Compound & Symmetry & Functional & Remark & E$_{form}$ [eV atom⁻¹] & experiment \\
\hline
ordered Si$_{0.5}$Ge$_{0.5}$ & I2$_1$2$_1$2$_1$ & PET-OMAD-S (machine-learned potential) & - & 0.0 & - \\
Pd$_3$Ag$_3$Sn$_2$ & Pmm2 & PBE & - & -0.2 & - \\
AlBN2 & P3m1 & rev-vdW-DF2 & - & -0.6 & - \\
NdNiCd4 & Cmcm & PBE & - & -0.2 & - \\
Pb$_2$HfTiO$_6$ & P4mm & LDA & doubtful: it includes the strain energy of another functional's geometry & -2.8 & - \\
Re2SSe2Te & P-3m1 & PBEsol & doubtful: it includes the strain energy of another functional's geometry & -0.1 & - \\
ordered InP$_{0.25}$As$_{0.75}$ & Amm2 & LDA & - & -0.2 & - \\
Ba$_2$TiZrO$_6$ & P4/mmm & SevenNet-0 (machine-learned potential) & - & -3.2 & - \\
CuAu-ordered Ga$_{0.5}$Al$_{0.5}$N & P$\bar{4}$m2 & PBEsol & - & -1.1 & - \\
Mn2NiMgAl4 & Pmmm & PET-OMat-S (machine-learned potential) & - & -0.2 & - \\
GeSb2Te4 & I-4m2 & PBEsol & - & 0.0 & GeSb2Te4 (layered tetradymite-like, R-3m): formation enthalpy -79.14 kJ/mol (298 K, silver-saturated, extrapolated from 455-505 K, EMF of galvanic cells) \\
T-lanthanum copper oxide & I4/mmm & r²SCAN & doubtful: it includes the strain energy of another functional's geometry & -2.9 & - \\
PbZn$_4$Se$_5$ & R3m & PET-OMat-S (machine-learned potential) & - & -0.6 & - \\
TiFe3O6 & R3 & PBEsol & - & -1.8 & - \\
Li$_2$LaCd & Fm$\bar{3}$m & r²SCAN & - & -0.1 & - \\
ReMoS2Se2 & P3m1 & PBE+D3(BJ) & - & -0.5 & - \\
Sc3SnN & Pm-3m & PET-OMat-S (machine-learned potential) & - & -1.2 & - \\
AgFeH6K2 & P4/mmm, #123 & AM05 & - & 0.1 & - \\
ordered Zr$_{0.5}$Ti$_{0.5}$N & P$\bar{6}$m2 & PW91 & - & -1.6 & - \\
Mn$_4$Co$_3$AgO$_{12}$ & R$\bar{3}$ & PBE+U & - & -1.5 & - \\
1T-rhodium ditelluride & - & rev-vdW-DF2 & - & -0.4 & - \\
Gd$_2$GaAlO$_6$ & R$\bar{3}$ & PBE & - & -2.9 & - \\
ordered In$_{0.4}$Ga$_{0.6}$Sb & R3m & PBEsol & - & -0.1 & - \\
Cd$_2$Hg$_2$Se$_3$Te & Pm & r²SCAN & doubtful: it includes the strain energy of another functional's geometry & -0.5 & - \\
GeZrCSn & R3m & LDA & - & 0.2 & - \\
TaWMoP$_3$ & P$\bar{6}$ & PET-OMAD-S (machine-learned potential) & - & -0.8 & - \\
In$_3$PAsSb & Imm2 & PBE+D3 & - & -0.2 & - \\
Ru$_2$PdNiSi$_8$ & P2/m & LDA & doubtful: it includes the strain energy of another functional's geometry & -0.4 & - \\
Hg$_7$S$_4$Se$_3$ & R3m & PBEsol+D3(BJ) & doubtful: it includes the strain energy of another functional's geometry & -0.2 & - \\
Ge2Ga2Se5 & P-3m1 & PET-OMat-S (machine-learned potential) & doubtful: it includes the strain energy of another functional's geometry & -0.3 & - \\
Pd$_4$GeV & P$\bar{6}$m2 & vdW-DF-C09 & doubtful: it includes the strain energy of another functional's geometry & -0.2 & - \\
BaSrZr$_2$O$_6$ & Fm$\bar{3}$m & PBEsol & - & -3.4 & - \\